DFT results

Crystal; Symmetry; Case; Functional; Remark; Result
ferroelectric orthorhombic HfO2; -; silicon–zirconium complex (Si_{Hf}–Zr_{Hf}); HSE06; -; "net spin moment at charge +1 1 μ_B; net spin moment at charge 0 0 μ_B; net spin moment at charge -1 1 μ_B; net spin moment at charge -2 0 μ_B"
alpha-Al2O3; -; carbon–hafnium complex (C_{Al}–Hf_{Al}); HSE06; C_Al–Hf_Al(0) has rearranged away from the named sites; net spin moment at charge 0 0 μ_B
quartz (O2Si); P3_221; oxygen–oxygen complex (O_{i}–O_{i}); HSE06; -; "net spin moment at charge +1 1 μ_B; net spin moment at charge 0 2 μ_B; net spin moment at charge -1 1 μ_B; net spin moment at charge -2 0 μ_B"
monoclinic ZrO2; P21/c; La on Zr's site next to Mg on Zr's site; HSE06; the host may rearrange around La_Zr–Mg_Zr(0); net spin moment at charge 0 1 μ_B